Computed values

[LAK on r²SCAN geometries] low-density non-crystalline InGaZnO4 (mass density 5.53 g/cm³), O atom (bonded to 3 In at 2.09 to 2.16 Å), pristine, quenched model 3 (remark: such values missed their lab check; a learned potential made the glass): electric quadrupole coupling constant C_Q of the O-17 nucleus = 2.96 MHz